Calculated properties

Ti4Co7Ge6 (Im-3m), neutral H interstitial, 34-atom cell
functional: MS1
remark: doubtful: the average over energy may be far from the value at the Fermi level itself, and can even change the other way
density of states within about 0.4 eV of the Fermi level: 0.802 states/eV per atom

Ti4C2PSe (P-6m2), B substituting for C, 1 in 8
functional: DFT-r2SCAN
density of states within about 0.4 eV of the Fermi level: 0.428 states/eV per atom

C15 Cr2Nb (Fd-3m)
functional: rVV10
density of states within about 0.4 eV of the Fermi level: 1.153 states/eV per atom

cubic Al4Sc3Y (Im-3m)
functional: WC
density of states within about 0.4 eV of the Fermi level: 0.523 states/eV per atom

full-Heusler AlCo2Mn, manganese-site zinc, substituted fraction x = 1/8
functional: DFT-PBEsol
density of states within about 0.4 eV of the Fermi level: 0.783 states/eV per atom
spin polarisation near the Fermi level: 55.03 %
net spin moment of the cell: 27.31 μB
largest spin moment on one atom: 2.654 μB

tetragonal Al2Cu4Y (I4/mmm)
functional: DFT-HSE06
density of states within about 0.4 eV of the Fermi level: 0.305 states/eV per atom

orthorhombic NiPt4RuGe4 (Amm2), neutral germanium vacancy defect (next to 6 Pt and 1 Ru), calculated in a cell of 30 atoms
functional: DFT-r2SCAN
density of states within about 0.4 eV of the Fermi level: 0.478 states/eV per atom

monoclinic Ru2Mo2CN (Pm), neutral molybdenum vacancy defect (next to 2 C and 1 N), calculated in a cell of 36 atoms
functional: DFT-PBEsol
remark: doubtful: it relaxed to a cell whose proportions differ from the given one's by over 8%
density of states within about 0.4 eV of the Fermi level: 0.654 states/eV per atom

orthorhombic Ge5Si4C (Imm2), silicon-site gallium (site 1 of 4), substituted fraction x = 1/20
functional: DFT-PBEsol
density of states within about 0.4 eV of the Fermi level: 0.110 states/eV per atom

trigonal TaHf4Se10 (P-3m1), hafnium-site bismuth (site 1 of 2), with 25% bismuth
functional: r2SCAN+rVV10
density of states within about 0.4 eV of the Fermi level: 0.281 states/eV per atom

tetragonal Sn3Pd12Ti (P4/mmm)
functional: DFT (LDA)
density of states within about 0.4 eV of the Fermi level: 0.346 states/eV per atom

rhombohedral Pd20Te7 (R-3), palladium-site cobalt (site 1 of 4), substituted fraction x = 1/20
functional: rev-vdW-DF2+SOC
density of states within about 0.4 eV of the Fermi level: 0.550 states/eV per atom
net spin moment of the cell: 1.605 μB
largest spin moment on one atom: 1.502 μB
largest orbital moment on one atom, in size: 0.124 μB

tetragonal Al2MnTi (P4/mmm), neutral interstitial carbon atom, calculated in a cell of 32 atoms
functional: DFT-r2SCAN
density of states within about 0.4 eV of the Fermi level: 0.568 states/eV per atom
spin polarisation near the Fermi level: -14.91 %
net spin moment of the cell: 29.04 μB
largest spin moment on one atom: 3.186 μB

Mg2VO4 (Fd-3m)
functional: r2SCAN+rVV10
density of states within about 0.4 eV of the Fermi level: 0.365 states/eV per atom
spin polarisation near the Fermi level: 100 %
largest spin moment on one atom: 0.864 μB

orthorhombic MoW5Ta6 (Immm)
functional: optB88-vdW
density of states within about 0.4 eV of the Fermi level: 0.763 states/eV per atom

tetragonal In2AuBaGe (I4mm)
functional: BEEF-vdW
density of states within about 0.4 eV of the Fermi level: 0.359 states/eV per atom